m-HfO₂(1̄11), clean surface, ligand transfer O* + SOCl2 → O-SOCl* + Cl*, which hands Cl to a top Hf atom (originally bonded to 6 O), cell area 1.31 nm² | r2SCAN+rVV10 (remark: the ligand ends on another atom) | zero-point energy correction to the reaction energy, from separated reactants to product: 0.06 eV
TeO₂Cl + Cl⁺ + 2e⁻ channel in the electron ionization of gas-phase TeO₂Cl₂ | CCSD(T)//ωB97X-D3(BJ) (remark: not checked against measurements) | thermodynamic threshold energy at 0 K: 15.32 eV
InGaZnO₄ quenched into the amorphous state at 3 K ps⁻¹, O atom (bonded to 1 In and 3 Zn; 3.58 Å from the defect) at an O vacancy holding one H (charge +1; as H on metal; the missing O was bonded to 1 Ga and 3 Zn; nearest metals Ga at 1.8 Å, Zn at 1.9 Å, Zn at 2.9 Å, Zn at 3.1 Å and Ga at 3.3 Å) | LAK on r2SCAN geometries (remark: such values missed their lab check; a learned potential made the glass; includes a lasting rearrangement of the glass) | nuclear quadrupole coupling constant C_Q of ¹⁷O: 2.64 MHz
initially bare Si0.5Ge0.5(100), with buckled dimers (p(2×2)), after adsorbing 9.8 Br per nm², cell area 1.23 nm² | r2SCAN+rVV10 (remark: a rebuilt layer, which a real surface needn't reach; from a provisional projection; one random arrangement of the alloy) | bond-averaged ICOHP before surface treatment for the retained back bonds to germanium of a raised surface silicon atom binding 3 added Br: -5.01 eV | average ICOHP of the intact Si–Ge back bonds after modification for a lifted surface Si atom bonded to 3 added Br: -4.77 eV
CuAl₂ (I4/mcm, tetragonal), sulfur hopping between interstitial positions | RPBE on rescaled r2SCAN geometries (remark: not checked against measurements) | diffusion barrier along [001] without ZPE correction: 0.99 eV | ZPE-corrected migration barrier in the [001] direction (ZPE from r2SCAN): 0.96 eV
the reaction SiHCl* → SiH* + Cl* on Si-terminated NbSi2(10-12) | optB88-vdW//rev-vdW-DF2 (remark: not checked against measurements) | energy of reaction with all species adsorbed separately: -0.54 eV
α-quartz SiO₂ (P3₂21, trigonal), chromium at the silicon position (Cr_Si), overall spin moment 1 μB when the defect charge is +1, 2 μB when it is 0 | hybrid DFT (HSE06) (remark: such energies were too low in their lab check) | E_em^vert (e⁻ capture, initial q = +1): 5.07 eV | vertical photoionisation energy for electron release from charge state 0: 7.34 eV | vertical photoluminescence energy for hole capture at charge 0: 0.48 eV | E_abs for hole photoemission to the valence band from q = +1 (vertical): 2.75 eV
gaseous WO(NH2), name: amidooxotungsten | CCSD(T)//ωB97X-D3(BJ) (remark: not checked against measurements; a ground state's spin is unsure) | adiabatic ionisation potential (AIP): 7.68 eV | adiabatic electron affinity E_ea: 1.31 eV | vertical detachment energy (VDE) of the anion: 1.33 eV
Ba-substituted rutile TiO₂ (12-f.u. supercell, 1 Ba_Ti, 1 oxygen vacancy), lowest-energy configuration found, relaxed to zero stress, space group P1, ideal rutile axes with a ≤ b, single domain at 0 K and constant strain | DFT (PBEsol) (remark: the same calculation in r2SCAN+rVV10 missed its lab check; the rutile cell is probably only metastable; the rutile cell is partly reconstructed; the rutile cell can't hold a distortion that may lower it; the field probably drives it into or near another form; the cell is polar, so this may be a frozen ferroelectric's response; undoped rutile TiO2 comes out much too soft) | large-signal permittivity along c over ±1 MV/cm: 188 | change in c-axis polarization on applying 1 MV/cm along c with the stiffer polarity: 10.85 μC cm⁻² | capacitive energy density on charging to 1 MV/cm along +c or −c, whichever is dielectrically stiffer: 5.70 J/cm³ | ΔP_c at 1 MV/cm (E ∥ c, softer sense): 22.19 μC cm⁻² | stored energy density W at E = 1 MV/cm (E ∥ c, softer sense): 11.47 J/cm³
the gas-phase oxidative addition Ir(acac)(cod) + NH3 → IrH(acac)(NH2)(cod), acac: acetylacetonate, cod: 1,5-cyclooctadiene | ωB97X-D3(BJ) | ΔS‡ (298 K, 1 bar, singlet path, vs. separated reactants): -143.2 J/(mol K) | ΔZPVE from the separated reactants to the singlet TS: -2.5 kJ mol⁻¹
SrTiO₃(001) (tetragonal phase, SrO termination, no adsorbates), etch step *OH + *OH → *O + H2O(g) (H2O forming from OH and a neighbouring OH; once the site has reacted with 2 HCl), cell area 1.21 nm² | ωB97M-V//r2SCAN+rVV10 (remark: not checked against measurements; a higher saddle may lie on the way; the initial surface may have a lower form; the saddle covers only a later part of the step) | ΔE‡: 0.51 eV | overall activation energy with desorption included, taken as the largest climb from any state to a later one: 1.50 eV
vapor-phase ligand metathesis of MoCl₄ with Al(CH₃)₃ giving Mo(CH₃)Cl₃ and Al(CH₃)₂Cl | PW6B95-D3(BJ)//ωB97X-D3(BJ) (remark: not checked against measurements) | heat of reaction ΔH at 298 K: -59.3 kJ mol⁻¹
Au (Fm3̄m, cubic), Al_Au at the ISF on the (111) plane | PBEsol on rescaled r2SCAN geometries (VASP) (remark: not checked against measurements) | E_seg at the site nearest the fault plane, negative for binding: -0.055 eV
V_O near the a-Al₂O₃/a-InGa₃Zn₂O₈ interface, layer: amorphous InGa₃Zn₂O₈, distance from interface 2: 5.0 Å, bonded atoms: 2 Ga + 2 Zn | DFT (r2SCAN) (remark: one site in one model; a metastable level in HSE06; the glass itself may hold the carrier; the same calculation in HSE06 missed its lab check) | defect level (+1/0) above E_V of a-InGa₃Zn₂O₈: 1.57 eV
Si(111), with one H on each top Si atom, etch step (*Si)3SiF + HF(g) + H2O(g) → (*Si)2SiF2 + *SiH + H2O(g) (HF breaking the Si-Si back bond, with H2O as the proton's relay), 1.15 nm² cell | rev-vdW-DF2//r2SCAN+rVV10 (remark: r2SCAN+rVV10 missed its lab check on barriers; a lower path may exist; other bonds change too) | ΔE‡ relative to the adsorbed state: 1.83 eV | TS energy relative to separated reactants: 1.07 eV | activation energy of the reverse reaction, measured from the adsorbed products: 1.76 eV
the reaction SiI* + H* → HI* + Si* on Si-terminated IrSi(011) (axes b < a < c) | harmonic transition-state theory on optB88-vdW//rev-vdW-DF2 (remark: the same calculation in rev-vdW-DF2 missed its lab check on barriers; an adsorbate has partly split; no saddle, and the path may rise further) | log10 k_fwd (s⁻¹ per site, unit coverages) at 200 °C: 0.3 | log10 k_fwd (s⁻¹ per site, unit coverages) at 300 °C: 2.6 | log10 k_fwd (s⁻¹ per site, unit coverages) at 400 °C: 4.2